DFT results

| crystal | symmetry | functional | result |
|---|---|---|---|
| ε-Ti2N | P42/mnm | r2SCAN+SOC | density of states N(E) averaged over approximately EF ± 0.2 eV 0.453 states/eV per atom |
| SrCdZn2Sn | Imm2, #44 | N12 | density of states N(E) averaged over approximately EF ± 0.2 eV 0.383 states/eV per atom |
| CaMgPt2Al | I-4m2 | r2SCAN+SOC | density of states N(E) averaged over approximately EF ± 0.2 eV 0.370 states/eV per atom |
| CaPd2Sb | R-3m | revTPSS | density of states N(E) averaged over approximately EF ± 0.2 eV 0.427 states/eV per atom; average electron speed at the Fermi level 6.406 10⁵ m/s |